First-principles data

YSc3InN5 in I4mm, (110) surface, 6.9 Å slab by HSE06+D3(BJ) => computed band gap 1.96 eV
SrZrBi2 in R-3m by PBEsol => energy of formation -0.62 eV per atom
Mo4GaSe8 in F-43m, (001) surface, 15.2 Å slab by PBEsol => work function 4.93 eV
BiSb3Te6, sheet by RPBE => electron affinity 4.01 eV
GaAl5Sb2As4 in Pmm2 by PET-MAD-S 1.6 (machine-learned potential) => volume 24.9 Å³ per atom
Si5CGe4 in Imm2 by GFN1-xTB (tight binding) => volume 20.1 Å³ per atom
Cd2Zn3Se2Te3 in R3m, (11-20) surface, 6.6 Å film by PBE => computed band gap 1.56 eV
Ta2BP in R-3m, (11-20) surface, 6.7 Å slab by revPBE => work function 4.22 eV